Simulation summary

Formula  Space group  System  Functional  Remark  Result
Mn_Sc at the Σ5 (210)[001] STGB in L1₂ Al₃Sc  -  energetically preferred site, 1.12 nm² of boundary area per solute atom  r2SCAN  -  minimum Mn-Al distance from the solute 2.67 Å; Hirshfeld magnetic moment on the Mn solute atom 3.39 μ_B; site volume of the Mn solute from Voronoi tessellation 16.4 Å³
(2×2)-O_hcp/Ru(0001) at θ_O = 0.25  -  F atom (bonded to B, and to Ru of the surface) of intact adsorbed BF3, adsorbed at a surface density of 0.99 × 10¹⁴ per cm²  RPBE ΔSCF on r2SCAN+rVV10 geometries  not checked against measurements  BE(F 1s) + Φ(adsorbate-free surface) − BE(F 1s, F bonded to B in BF₃ gas) -4.77 eV
fcc Ag Σ17 [001](530) symmetric tilt GB  -  -  PBEsol  the same calculation in r2SCAN missed its lab check  grain-boundary energy, γ_GB 0.641 J/m2
polar o-phase of ZrO₂ (Pca2_1) with Si substituting 3.12% of the cations and 1.56% of the O sites left vacant without charge compensation  -  no applied stress, Zr₃₁SiO₆₃ quasirandom supercell (one configuration), homogeneous reversal via polar-spacer layer interchange  LDA  not checked against measurements  energy barrier for polarization reversal 41.4 meV per formula unit; ΔE between final and initial polarization states, E_final − E_initial, with dopants kept on their original sites 28.3 meV per formula unit; spontaneous polarization P_s (half the switched charge along c) 52.4 μC/cm2
initially bare monoclinic ZrO2(-111), after replacing 5.3 O per nm² by 2 Br each  -  reaction O(surface) + 2 HBr(g) → 2 Br(surface) + H2O(g), 1.33 nm² cell  RPBE//r2SCAN+rVV10  not checked against measurements; a rebuilt layer, which a real surface needn't reach  mean ΔE_rxn from zero up to this coverage -0.19 eV; avg. reaction energy, initial coverage 3.0 nm⁻², final coverage as stated 0.56 eV
octafluorocyclobutane adsorbed on bare Co(0001)  -  adsorbed without dissociation, 1.19/nm²  r2SCAN+rVV10  -  net atoms-in-molecules (Bader) charge on the adsorbate -0.09 e; work function shift upon adsorption -0.23 eV; adsorbate magnetic moment, Hirshfeld spin analysis, magnitude 0.04 μ_B
MoP  P-6m2  Ru on Mo's site  r2SCAN  not checked against measurements  solution energy of Ru relative to bulk Ru and bulk Mo 0.84 eV
bare TiN(100) surface  -  reaction Ru(dmbd)(CO)3 → Ru(dmbd)(CO)2* + CO* (Ru(dmbd)(CO)3 = tricarbonyl(2,3-dimethylbutadiene)ruthenium) at a full inhibitor layer of butanal (bound by butanal → C4H7O* + ½ H2; 5.6 per nm²), less one molecule per cell,, cell footprint 1.78 nm², gas pressure set to 10 Pa  transition-state theory on optB88-vdW//r2SCAN+rVV10  not checked against measurements; a higher saddle may lie on the way; a spectator ligand has slipped on or left its metal; a structure isn't fully relaxed; from a constrained structure, not a true saddle; its electronic state is in doubt; the product can fall back, so it assumes a further step that takes 1 s; with estimated vibrations  log10(net TOF / s⁻¹) at 150 °C, without competing reactions -29.2; log10(net TOF / s⁻¹) at 250 °C, without competing reactions -26.7; log10(net TOF / s⁻¹) at 350 °C, without competing reactions -25.1
AlClI(ads) on IrAl(110) with Al/Ir termination  -  -  rev-vdW-DF2  this method missed its lab check; some starts fell apart, so it may be short-lived  E_form using solid Al and HCl, HI and H₂ gases as references -4.24 eV
OH-terminated α-cristobalite SiO₂(101) (single silanols, 4.9 OH/nm²)  -  HfCl4 adsorbed, surface cell area 1.63 nm²  ωB97M-V//r2SCAN+rVV10  not checked against measurements  non-dissociative adsorption energy (negative if bound) -1.25 eV
wurtzite AlN  P63mc  interstitial H, net spin 1 μB at charge 0 and 0 μB at charge -1  r2SCAN  one charge is never the lowest (negative U)  ΔQ in the one-dimensional configuration coordinate diagram (0/-1) 1.48 amu^½ Å; peak atomic displacement for the 0/-1 charge-state pair 0.18 Å
ZrO₂ (polar orthorhombic Pca2₁) doped with Ga on 6.25% of the cation sublattice and charge-balanced by vacancies on 1.56% of O sites  -  single-domain (111) epitaxial film at -1% in-plane biaxial strain, single Zr₃₀Ga₂O₆₃ SQS, 1 ∥ long axis, 3 ∥ polarization defined relative to the fluorite phase  PBEsol  not checked against measurements; the polar phase is strongly distorted  elastic stiffness constant C44 51 GPa; elastic stiffness constant C55 52 GPa; elastic stiffness constant C66 66 GPa
the gas-phase dissociation CrO2HEt⁻ (rearranged) → CrO2Et + H⁻  -  -  ωB97M-V//ωB97X-D3(BJ)  not checked against measurements; unsure, as CCSD(T) disagrees; the double hybrid and the other functionals disagree  E_diss at 0 K 4.14 eV
HBr/H/Si₀.₅Ge₀.₅(100)-(2×1) with 1 ML H, i.e. one H per surface dimer atom  -  adsorbed without dissociation, 0.82/nm²  rev-vdW-DF2//r2SCAN+rVV10  not checked against measurements; one random arrangement of the alloy  adsorption energy, defined as E(adsorbate/surface) − E(surface) − E(free adsorbate) -0.19 eV
the reaction Al(CH3CH(CH2)CH3)3Cl* → Al(CH3CH(CH2)CH3)3* + Cl* on Al/Co-terminated CoAl(110)  -  -  rev-vdW-DF2  this method puts whole depositions too far uphill  surface reaction energy ΔE, each adsorbate in its own cell -0.56 eV
SiF₄ on 4H-polytype SiC(0001) whose top Si atoms each carry one OH  -  adsorbed without dissociation, 1.02/nm²  r2SCAN+rVV10  an idealized termination  closest H···F hydrogen-bonding contact, surface O-H as donor 2.11 Å; largest adsorption-induced change in Si-F bond length 0.004 Å
Al on In's site with added H near the interface of amorphous HfO2 on amorphous In3GaZn2O8  -  6.9 Å into the amorphous In3GaZn2O8 from interface 1  r2SCAN  one site in one model; includes a wider rearrangement of the stack; not checked against measurements  E_bind (> 0 if bound) relative to interstitial H 6.3 Å into amorphous In₃GaZn₂O₈, E_F at VBM (a-In₃GaZn₂O₈) 0.55 eV; E_b(H) referenced to H interstitial 6.3 Å inside a-In₃GaZn₂O₈, bound > 0, E_F = midgap of a-In₃GaZn₂O₈ 0.55 eV; binding energy (positive if bound) relative to interstitial H 6.3 Å into the amorphous In₃GaZn₂O₈, Fermi level at the CBM of amorphous In₃GaZn₂O₈ 0.55 eV
amorphous Si₃N₄ with 4.3×10¹⁴ cm⁻² NH₂ and 4.3×10¹⁴ cm⁻² NH  -  reaction N-H* + HfI4 → N-HfI3* + HI, surface cell area 1.16 nm²  optB88-vdW//r2SCAN+rVV10  not checked against measurements; its edge-sharing tetrahedra may be unusually reactive; one patch of a glass that a learned potential made; other bonds change too; the adsorbed by-product has given its proton to another atom; the slab has a lower form  ΔE, separated reactants → adsorbed products -1.96 eV; energy of desorption of the volatile product 0.98 eV
rutile TiO2  -  (111) film strained 25% of the way to the lattice of RuO2, space group C2/m, the ideal rutile cell's axes a ≤ b  r2SCAN+rVV10  this method missed its lab check; its symmetry isn't settled; r2SCAN+rVV10 missed a lab check of how strain shifts anatase's soft mode; undoped rutile TiO2 comes out much too soft  polar soft-mode frequency ω_SM along a 107 cm⁻¹; soft-mode frequency along the b axis 107 cm⁻¹; soft-mode frequency along the c axis 80 cm⁻¹; soft-mode dielectric strength normalised to the sum over all polar phonons (E ∥ a) 0.56; soft-mode fraction of the ionic dielectric constant along b 0.56; fraction of the c-axis ionic permittivity due to the soft mode 0.29
intermediate 1 in the scission of the Si-O bond of SiO₂ (cluster model SiF₃-OSiH₃) by HCl in an aqueous medium  -  3 further explicit waters, etchant at 1 mol/L, its parts already together, associative path; at this point: adduct  B3LYP-D4/C-PCM  -  Si–O_LG distance (LG: leaving group) 1.629 Å
nitrogen substituting for oxygen in amorphous InGaZnO₄ with a low density of 5.24 g/cm³  -  charge 0, with N bonded to Zn at 1.96 Å, Zn at 2.18 Å, In at 2.22 Å, In at 2.24 Å  r2SCAN  a learned potential made the glass  atoms-in-molecules (AIM) charge on that nitrogen atom -1.22 e
MoO₂Cl/Mo(110)  -  -  rev-vdW-DF2  some starts fell apart, so it may be short-lived  shortest Mo(adsorbate)–Mo(surface) bond length 2.47 Å; nearest surface Mo distance from adsorbate Cl 2.59 Å; nearest surface Mo distance from adsorbate O 2.12 Å; intra-adsorbate Mo–Cl bond length 2.35 Å; intra-adsorbate Mo–O bond length 2.16 Å
gas-phase reaction GaH2 → GaH + H  -  -  ωB97M-V//PBE0-D3(BJ)  not checked against measurements  bond dissociation enthalpy (BDE) at 298 K 164.1 kJ/mol; reaction free energy at 298 K and 1 bar 137 kJ/mol; reaction free energy at 500 K and 1 bar 119 kJ/mol; reaction free energy at 700 K and 1 bar 99 kJ/mol
Ir(EtCp)(cod) adsorbed on Ir(111) precovered with 7.4 O per nm²  -  1.61 nm² cell, cod: 1,5-cyclooctadiene  RPBE//rev-vdW-DF2  the same calculation in rev-vdW-DF2 missed its lab check on clean surfaces; includes a transfer of charge that depends on the cell, and is probably overstated; it binds differently on the clean surface  E_ads − E_ads(clean surface), positive if weaker 0.05 eV
electron-impact fragmentation of WF₃Cl₂ gas into the cation WF₃Cl⁺ and the atomic anion Cl⁻  -  -  ωB97M-V//ωB97X-D3(BJ)  not checked against measurements  thermochemical reaction threshold ΔE(0 K) 8.35 eV
gaseous As(SiH3)⁻  -  doublet, anion of: (silyl)arsenic  ωB97X-D3(BJ)  -  Hirshfeld atomic charge of As -0.64 e; Hirshfeld charge of the silyl group -0.37 e; unpaired spin population on arsenic from Hirshfeld analysis 0.87; integrated Hirshfeld spin density on the silyl group 0.13
reaction SiH2Cl2* → SiH2Cl* + Cl* on Co/Si-terminated CoSi(100) precovered with 8.5 Cl per nm²  -  supercell area of 1.17 nm²  rev-vdW-DF2  this method missed its lab check on clean surfaces' barriers; the layer rearranges into a higher form than its reference, and a lower one may exist; it binds differently on the clean surface  transition-state energy relative to that on the clean surface, both referenced to the gas phase 3.58 eV
the gas-phase ligand exchange Ga(CH3)3 + Al(CH3)2Cl → Ga(CH3)2Cl + Al(CH3)3  -  -  collision-limit rate theory on PW6B95-D3(BJ)//ωB97X-D3(BJ)  not checked against measurements; no saddle was found, and the real rate may be far lower  common logarithm of an upper bound on the second-order rate coefficient in cm³ molecule⁻¹ s⁻¹ at 100 °C in the infinite-pressure limit -12.5; common logarithm of an upper bound on the second-order rate coefficient in cm³ molecule⁻¹ s⁻¹ at 200 °C in the infinite-pressure limit -11.9; common logarithm of an upper bound on the second-order rate coefficient in cm³ molecule⁻¹ s⁻¹ at 300 °C in the infinite-pressure limit -11.4; common logarithm of an upper bound on the second-order rate coefficient in cm³ molecule⁻¹ s⁻¹ at 400 °C in the infinite-pressure limit -11.1
hydroxylated monoclinic HfO2(-111), with 2.3 terminal OH and 2.3 bridging OH per nm²  -  O atom (in C8H13HfO; bonded to C and Hf, and to Hf of the surface) of the adsorbed product of the step O-H* + Hf(MeCp)2Me(OMe) → O-Hf(MeCp)Me(OMe)* + MeCpH, coverage 0.76 per nm²  r2SCAN+rVV10  the product may have lower forms  oxygen–carbon bond length 1.43 Å; oxygen–hafnium bond length 2.10 Å; bond length between adsorbate O and surface Hf 2.17 Å; vertical position with respect to the top non-H surface atom prior to adsorption 0.5 Å
hexagonal boron nitride  -  C dopant on a N site (C(N))  DD-RSH-CAM  this method missed its lab check  highest stable defect charge state 1 e; minimum stable charge q_min -1 e
gaseous GaCpMe2  -  name: (cyclopentadienyl)dimethylgallium  r2SCAN-D4//ωB97X-D3(BJ)  not checked against measurements  ionization energy without geometry relaxation 8.10 eV; adiabatic ionisation energy 7.61 eV; AEA (anion rearranges) 0.24 eV; VDE of the rearranged anion 1.24 eV
cleavage of hydrogen from surface-bound CH₃CH(CH₃)CH₃, with CH₃C(CH₃)CH₃ and H both staying adsorbed, on tetragonal WSi₂(112) terminated by silicon  -  -  optB88-vdW//rev-vdW-DF2  the same calculation in rev-vdW-DF2 missed its lab check  energy barrier for the surface reaction from the adsorbed initial state 1.46 eV; E_TS relative to the gas-phase reactant 0.96 eV